anti-CdCl2-type Cs2O, F_O defect, 14.3% F doping, +2% biaxial strain in the (0001) plane | HSE06 | largest spin moment on one atom 0.004 μB
(0001) rhombohedral InGaO3 surface in R-3, no. 148, film thickness 9.4 Å | PBE+D3 | electron affinity 4.6 eV
Zn2SiO4 phase II, neutral V_Zn defect, 28-atom host supercell, chemical potentials taken from the elemental phases | PBE+D2 (remark: doubtful: it includes the strain energy of another functional's geometry) | formation energy 6.5 eV
SnGeO4 in Cmmm, (100) surface, 12.9 Å film | TPSS | ionization energy 8.0 eV